First-principles data

compound & symmetry & theory & enthalpy of formation [eV atom⁻¹] \\
\hline
HfZrAl$_6$ & #63 & SevenNet-0 (machine-learned potential) & -0.45 \\